First-principles data

an intermediate of the gas-phase reaction Ru(C2H5)Cp(CO)2 + Si(OH)(CH3)(OSiH3)2 → Ru(OSi(CH3)(OSiH3)2)Cp(CO)2 + C2H6, singlet, in which the incoming O or N is bound to a CO's carbon, off the path; second reactant: a molecular model of a silanol beside a methyl; surface modeled: a low-k organosilicate by PBE0-D3(BJ)//ωB97X-D3(BJ) (remark: not checked against measurements) -> enthalpy at 298 K relative to the separated reactants 42.2 kJ/mol
the reactant complex of the gas-phase ligand exchange SnCl2 + AlH(CH3)2 → SnHCl + Al(CH3)2Cl, singlet by PBE0-D3(BJ)//ωB97X-D3(BJ) (remark: not checked against measurements) -> enthalpy at 298 K relative to the separated reactants -86.0 kJ/mol